* ordered CaSe$_{0.5}$Te$_{0.5}$ (space group P$\bar{6}$m2, No. 187): DFT (LDA) computed minimum direct energy gap 1.693 eV
* ZnSiN$_2$ (space group P3m1, No. 156), +2.4% equibiaxial strain in (0001): PBE0@PBE computed minimum direct energy gap 2.685 eV
* PbSnO$_2$ (space group P4mm, No. 99): PBE0@PBE computed minimum direct energy gap 3.023 eV
* SrMgO$_2$ (space group Pnma, No. 62): DFT-PBEsol computed minimum direct energy gap 3.020 eV
* K2CuSbCl6 (space group Fm-3m), on the lattice of K2CuSbBr6: HSE03 computed minimum direct energy gap 2.675 eV
* Na$_3$V$_6$N$_{11}$ (space group P4bm, No. 100), ε_[100] = -3%, uniaxial: PBE0 computed minimum direct energy gap 2.836 eV
* La$_3$YO$_6$ (space group P3m1, No. 156), +1% biaxial (0001) strain at constant perpendicular cell length: HSEsol computed minimum direct energy gap 5.417 eV
* TiSiO$_4$ (space group F$\bar{4}$3m, No. 216), P = 6 GPa: GW (G0W0 from PBE) computed minimum direct energy gap 7.248 eV
* InGa2P3 (space group P3m1), -1% uniaxial strain along [0001]: GW (G0W0 from PBE) computed minimum direct energy gap 1.803 eV
* HfSiO$_4$ (space group R$\bar{3}$m, No. 166): HSE06@PBE computed minimum direct energy gap 6.359 eV
* YSc$_4$InN$_6$ (space group Cm, No. 8), +2% equibiaxial strain in (100): hybrid DFT (HSE06) computed minimum direct energy gap 1.664 eV
* Na$_2$Pb$_2$Cl$_3$I$_3$ (space group P$\bar{4}$m2, No. 115), P = 2 GPa: DFT-PBE computed minimum direct energy gap 2.034 eV